Crystal	Space group	Theory	Formation enthalpy [eV atom⁻¹]
orthorhombic AuZr3S	#63	r2SCAN+rVV10	-1.03